Simulation summary

r²SCAN+rVV10 run on Si-rich hydrogenated amorphous silicon nitride (a-SiN:H, 13 at.% H, Si₅₂N₅₆H₁₆ supercell), reaction Si-N + H2O → Si-OH + H-N of one molecule with one Si-N bond, at one 1.81 Å bond picked for a low product, with the attacked Si bonded to 1 H, 2 N and 1 Si, and the leaving N to 3 Si at angles of 107° and 133° to the bond, at the transition state (remark: the glass is a bond-switching model) finished: imag. freq. (rest of host fixed) = 978 1/cm, Si–N distance for the scissile bond (attacked to departing atom) = 2.08 Å, distance between the attacked Si and the O of the molecule = 1.84 Å, d(O_molecule–H_transferred) = 1.14 Å, r(leaving N···transferred H) = 1.39 Å
ωB97M-V//PBE0-D3(BJ) run on gas-phase reaction MoCpEt(CO)3 + NH3 → MoCp(NH2)(CO)3 + C2H6 (remark: not checked against measurements; the barrier from the reactants' complex may be much higher) finished: ΔH^‡ at 298 K for one step, referenced to isolated reactants = 230.8 kJ/mol, Gibbs free energy of activation at 298 K and 1 bar (one step, relative to separated reactants) = 271 kJ/mol, Gibbs free energy of activation at 500 K and 1 bar (one step, relative to separated reactants) = 299 kJ/mol, Gibbs free energy of activation at 700 K and 1 bar (one step, relative to separated reactants) = 327 kJ/mol
r²SCAN+rVV10//rev-vdW-DF2 run on SiHCl₂ on Si-terminated tetragonal MoSi₂(112) in the presence of preadsorbed oxygen (12.1 × 10¹⁴ atoms/cm²), slab area 1.24 × 10⁻¹⁴ cm² per cell (remark: the same calculation in rev-vdW-DF2 missed its lab check on clean surfaces; the surface itself rearranges; an adsorbed state may be short-lived; the layer has a lower arrangement that the search missed; may include a further rebuilding of the surface) finished: shift in adsorption energy vs. the clean surface (positive if weaker) = 0.76 eV
r²SCAN-D4//ωB97X-D3(BJ) run on gaseous In(allyl)Me, name: (allyl)(methyl)indium (remark: not checked against measurements) finished: vertical ionization energy = 6.71 eV, IE_ad = 6.00 eV, EA_v = 1.06 eV